| crystal | symmetry | case | functional | remark | result |
|---|---|---|---|---|---|
| HfF₄ (100) with one HfF₄ unit added | - | added Hf atom (originally bonded to 6 F) carrying 1 Me2amd (the surface has 1 F fewer; Me2amd = N,N'-dimethylacetamidinate), lateral cell area of 1.52 nm² | r2SCAN+rVV10 | - | Bader atomic charge of Hf 2.79 e; total net charge on the ligands (Bader) -0.44 e; outward displacement of the Hf atom 0.12 Å; shortest bond distance from the Hf atom to the surface 2.11 Å; number of surface bonds retained by the Hf atom 4 |
| SiBrCl₂_ads → SiBrCl_ads + Cl_ads on silicon-terminated Mo₃Si(110) | - | - | optB88-vdW//rev-vdW-DF2 | not checked against measurements | reaction energy relative to isolated adsorbed species, without coadsorbate interactions 0.15 eV |
| the aqueous cleavage of the Si-O bond of Si(CH3)3-OSiH3 (a cluster model of a low-k organosilicate) by two HF | - | 3 further explicit waters, etchant at 1 mol/L, its parts already together, direct path with no adduct | r2SCAN-D4/SMD//B3LYP-D4 | this method missed its lab check | Gibbs free energy of the reactant complex relative to the separated reactants at 25 °C 23.5 kJ mol⁻¹; ΔG(TS) vs. isolated reactants at 25 °C (Si–F formation, Si–O scission, 5 H transfers) 84.5 kJ mol⁻¹; free energy of the product complex with respect to the isolated reactants at 25 °C 16.1 kJ mol⁻¹ |
| AlCu(310) surface | No. 12 | outer planes as cut: Cu/Al/Cu/Al at depths of 0.0/0.2/0.6/0.9 Å, axes: 12.1 × 4.1 × 6.9 Å | optB88-vdW//rev-vdW-DF2 | not checked against measurements | surface energy σ (at mid-range chemical potentials) 1.58 J/m2 |